Computed values

K3NaZn2Sn2 (Pm), neutral H interstitial, 32-atom cell, from the pure elements | MS-B86bl (remark: doubtful: it includes the strain energy of another functional's geometry) | defect formation energy: 0.44 eV
rhombohedral YPt2Al (R-3m), neutral antisite Al on the Pt sublattice, 32-atom cell, from the pure elements | GGA-PBEsol (remark: doubtful: the cell, or its vacuum, may be too small for this result) | defect formation energy: 0.80 eV
orthorhombic GaAlSb2 (C222), neutral Al-site vacancy (site 1 of 2), 24-atom cell, from the pure elements | HSE (remark: doubtful: it includes the strain energy of another functional's geometry) | defect formation energy: 3.12 eV
tetragonal Tl6SI4 (P4/mnc), neutral Tl-site vacancy (site 1 of 2), 44-atom cell, from the pure elements | BEEF-vdW (remark: doubtful: it includes the strain energy of another functional's geometry) | defect formation energy: 1.77 eV
orthorhombic MgS (Pmmn), neutral S self-interstitial, 72-atom cell, S-rich | GGA-PBEsol | defect formation energy: 0.43 eV
CaIrO3-type NaNiF3, neutral F-site vacancy (site 2 of 2), 30-atom cell, from the pure elements | HSE (remark: not the ground state; doubtful: it includes the strain energy of another functional's geometry) | defect formation energy: 5.11 eV
tetragonal La3ScPd12 (P4/mmm), neutral Pd-site vacancy (site 5 of 5), 32-atom cell, from the pure elements | r2SCAN+SOC (remark: doubtful: it includes the strain energy of another functional's geometry) | defect formation energy: 1.48 eV
NaInSeTe (Cc), neutral Se vacancy, 32-atom cell, from the pure elements | LDA (remark: doubtful: it includes the strain energy of another functional's geometry) | defect formation energy: 1.91 eV
MnFe14Co (Cmmm), neutral Fe vacancy (site 2 of 6), 32-atom cell, from the pure elements | r²SCAN (remark: doubtful) | defect formation energy: 2.16 eV
hexagonal Pt3Ni (P-6m2), neutral Ni-site vacancy, 36-atom cell, Pt-rich | r²SCAN (remark: doubtful: the run may have ended in a false, metastable or unconverged electronic or spin state) | defect formation energy: 0.79 eV
Y8Ge3SbTe4 (R-3m), neutral N interstitial, 32-atom cell, from the pure elements | HSE (remark: doubtful: it includes the strain energy of another functional's geometry) | defect formation energy: -0.22 eV
tetragonal Ti2Pt9In (P4/mmm), neutral antisite In on the Pt sublattice (site 2 of 4), 24-atom cell, from the pure elements | GGA-PBEsol | defect formation energy: 0.98 eV
tetragonal V2MoFe (P4/mmm), neutral C interstitial, 32-atom cell, from the pure elements | GGA-PBEsol | defect formation energy: -0.65 eV
tetragonal Zn4SSe3 (I-42m), neutral antisite Se on the S sublattice, 32-atom cell, from the pure elements | MACE-MPA-0 (machine-learned potential) | defect formation energy: 0.17 eV
hexagonal Hf5TiN6 (P-6m2), neutral Ti-site vacancy, 48-atom cell, from the pure elements | r²SCAN (remark: doubtful) | defect formation energy: 4.13 eV
rhombohedral Cu2Ni3Ge2 (R-3m), neutral C interstitial, 28-atom cell, from the pure elements | r²SCAN | defect formation energy: 2.82 eV